Crystal; Space group; System; Theory; Result; experiment
AsNa7Pd2; C2/m; -; r²SCAN; "share of sunlight that a flat surface absorbs 37 %; plasmonic quality −ε1/ε2 at 633 nm 0.80; reflectance at 633 nm 63 %; transmittance of daylight through a film 10 nm thick 51 %; contrast of the reflectance between polarisations at 633 nm 7 points; ratio of the second-greatest to the greatest of the three principal plasma energies 0.98"; -
ordered AgIn0.5Al0.5Te2; I-4; -; r²SCAN; electronic permittivity by r2SCAN 8.55; -
Na2TiO3; C2/m; -; HSE; "calculated least direct gap 4.89 eV; density 3.51 g/cm³"; Na2TiO3 (phase not stated): density = 3.19 g/cm³
AgLiMgSn; F-43m; -; GGA-PBEsol; energy of formation -0.29 eV per atom; -
Al2As4GeMg; I-4; -; r2SCAN+rVV10; calculated Kane energy of the transition across the least direct gap 4.06 eV; -
ThIrPt2; P4/mmm; -; r²SCAN; net moment 0.00 μB per atom; -
BH5Li3P; P1; -; r2SCAN+rVV10; net moment 0.00 μB per atom; -
CuGaGeS4; I-4; temperature: 300; Boltzmann equation in PET-MAD, on a structure that the potential relaxed and DFT didn't; "share of the lattice thermal conductivity that is tunnelling between modes at 300 K by the Boltzmann equation in a learned potential 1 %; share of the heat-carrying phonons' scattering that is by four-phonon collisions at 300 K by the Boltzmann equation in a learned potential 10 %; free path beyond which half of the heat is carried at 300 K by the Boltzmann equation in a learned potential 98.2 nm"; -
AgBrSr; P4/nmm; -; vdW-DF3-opt2; "density 5.55 g/cm³; energy above competing phases 156 meV/atom; states at Fermi level 0.31 per eV per atom"; -
Na3AuTe2; R-3c; -; r2SCAN+rVV10; "density 4.74 g/cm³; energy above competing phases -10 meV/atom; cohesive energy 2.89 eV/atom"; -
Al2BaF8; C2/m; temperature: 300; Boltzmann equation in PET-OMAD (on a structure that the potential relaxed and DFT didn't); free path beyond which half of the heat is carried at 300 K by the Boltzmann equation in a learned potential 1.8 nm; -
CuHfLiP2; P3m1; -; LDA; energy of formation -0.84 eV per atom; -
ordered Hf0.5Zr0.5N; R-3m; -; r²SCAN; "density 10.44 g/cm³; energy above competing phases 50 meV/atom; cohesive energy 7.33 eV/atom; states at Fermi level 0.31 per eV per atom"; -
S2TaTl; P-6m2; -; r2SCAN, for the best-conducting or the mean polarisation; energy of the lowest plasmon for the best-conducting or the mean polarisation 1.63 eV; -
Mn4AsP3; Pm; -; r²SCAN; volume 14.0 Å³ per atom; -
Cl3InMg; Pm-3m; -; r²SCAN; volume 24.6 Å³ per atom; -